First-principles data

According to HSE, La on Hf's site next to interstitial H in monoclinic HfO2 in P21/c (net spin 0 μB at charge 0 and 1 μB at charge -1) (remark: one charge is never the lowest (negative U); the host also self-traps holes; such energies were too low in their lab check) has a vertical emission energy if radiative (hole capture at charge -1) of 4.61 eV.